Computed values

We ran LDA on TaMo [#65] and found that its DOS near EF (about ±0.2 eV) is 0.621 states/eV per atom and its average electron speed at the Fermi level is 7.432 10⁵ m/s.